Calculated properties

Task: estimate the PBE+rVV10L result for orthorhombic CaO5Ti2 (Pmmn) (P = 10 GPa).
Answer: electron effective mass 0.98 mₑ

Q: What does PBE+D3(BJ) give for hexagonal ordered In0.5Ga0.5S (P6_3mc) ((0001)-plane biaxial strain: +3%, cell clamped out of plane)?
A: The electron effective mass is 0.14 mₑ.